orthorhombic Ba2O6OsSc [No. 63] by DFT (r2SCAN) -> average volume per atom 13.7 Å³ per atom
CdInGaS4 [R3m] by HSE06+D3 -> calculated bandgap energy 1.45 eV [experimental value: CdInGaS4 (phase not stated): band gap 2.58 eV (single crystal, 20 K, indirect, optical absorption edge)]
tetragonal Li4Pd [No. 87] by DFT (r2SCAN) -> calculated density 2.90 g/cc, energy relative to competing phases 8 meV atom⁻¹, cohesive energy (E_coh) 2.29 eV/atom, total density of states (TDOS) at E_F 0.28 per eV per atom
triclinic GaKO5Te [No. 2] by DFT (r2SCAN) -> E_f -1.61 eV/atom